Calculated properties

With DFT (r2SCAN), we obtain for a Ga atom (bonded to 4 O at 1.83 to 1.87 Å) in amorphous InGaZnO4 of low density (4.75 g/cm³) (defect-free, quenched sample 3) (remark: such values missed their lab check; a learned potential made the glass) a ⁷¹Ga C_Q of -11.2 MHz and a quadrupole asymmetry parameter η of 0.89.